First-principles data

At the PBEsol + transition-state theory with r2SCAN vibrations level, Si<sub>2</sub>W [I4/mmm] (0.2 at.% excess W) (remark: the same calculation in r2SCAN missed its lab check on diffusion in compounds; a lower path may exist; may not be converged with the cell's size) shows an Arrhenius activation energy of the c-axis mass-transport diffusion coefficient of W (not the tracer coefficient) at 300 °C of 3.16 eV, a log10 of the mass-transport (non-tracer) diffusion coefficient of W along the c axis in cm²/s at 100 °C of -46.6, a log10 of the mass-transport (non-tracer) diffusion coefficient of W along the c axis in cm²/s at 300 °C of -31.6 and a log10 of the mass-transport (non-tracer) diffusion coefficient of W along the c axis in cm²/s at 400 °C of -27.5.